{"formula": "La₄RuZn₂", "sg": "C2/m", "case": "nickel atom occupying a ruthenium lattice site (Ni_Ru), 1 in 4", "xc": "DFT-PBEsol", "density of states within about 0.4 eV of the Fermi energy [states/eV per atom]": 0.914}
{"formula": "SrLaZn₂Si₂", "sg": "P3̄m1", "case": "(112̄0) facet, 6.3 Å film", "xc": "DFT-PBEsol", "density of states within about 0.2 eV of the Fermi energy [states/eV per atom]": 0.632}
{"formula": "Hf₄TaN₄", "sg": "I4/m", "case": "(001) facet, 4.5 Å film", "xc": "SCAN+rVV10", "remark": "doubtful: it includes the strain energy of another functional's geometry", "surface energy γ [J/m^2]": 2.09}
{"formula": "chalcopyrite AgInS2", "sg": "I-42d", "case": "As substituting for In, 1 in 10", "xc": "r2SCAN+rVV10", "energy of substitution [eV]": 2.65}
{"formula": "Hf₂AlB₆", "sg": "P6/mmm", "case": "(101̄0) facet, 13.9 Å film", "xc": "DFT-HSE06", "remark": "doubtful: it includes the strain energy of another functional's geometry", "surface energy γ [J/m^2]": 3.56}
{"formula": "Au4Cu2Zn3", "sg": "C2/m", "case": "(010) surface, 7.6 Å film", "xc": "r2SCAN+SOC", "work function [eV]": 4.61}
{"formula": "TaNbMoP₃", "sg": "Cm", "xc": "OFR2", "density of states within about 0.4 eV of the Fermi energy [states/eV per atom]": 0.394}
{"formula": "LiFePb2O6", "case": "(010) film, about 8 Å thick (on the ordered crystal's own axes), with Hf for the outermost Pb", "xc": "DFT-PBEsol", "max. atomic spin moment ms [Bohr magnetons]": 2.700}
{"formula": "fluorite-type PtAl₂", "sg": "Fm3̄m", "case": "antimony atom occupying a platinum lattice site (Sb_Pt), 1 in 16", "xc": "DFT-HSE06", "density of states within about 0.4 eV of the Fermi energy [states/eV per atom]": 0.311}
{"formula": "TaPtAl", "sg": "F4̄3m", "case": "(110) facet, 14.9 Å film", "xc": "PET-OMat-S (machine-learned potential)", "surface energy γ [J/m^2]": 2.21}
{"formula": "RbNaZnS₂", "sg": "C2/c", "xc": "PET-MAD-S 1.6+D3(BJ) (machine-learned potential)", "remark": "without LO-TO splitting", "top zone-centre optical mode [cm-1]": 339}
{"formula": "BaPdP", "sg": "P6₃/mmc", "case": "(112̄0) facet, 8.3 Å film", "xc": "DFT-r2SCAN", "work function [eV]": 3.09}
{"formula": "LaInO", "sg": "P4/nmm", "case": "(100) facet, 8.1 Å film", "xc": "SevenNet-0 (machine-learned potential)", "surface energy γ [J/m^2]": 0.55}
{"formula": "Lu₅Rh₃", "sg": "P6₃/mcm", "case": "neutral vacant lutetium site (Va_Lu) (8-fold site), 32-atom cell, Rh-rich", "xc": "r2SCAN+SOC", "remark": "doubtful: it includes the strain energy of another functional's geometry", "formation enthalpy [eV]": 0.42}
{"formula": "Cu₂TiTe₃", "sg": "P2₁/m", "xc": "r2SCAN+D3(BJ)", "mean interlayer distance [Å]": 6.751}
{"formula": "ZnCd7S8", "sg": "Cm", "xc": "Stillinger-Weber (force field)", "mixing energy relative to ZnS and CdS in the P63mc structure [meV atom⁻¹]": 10.42}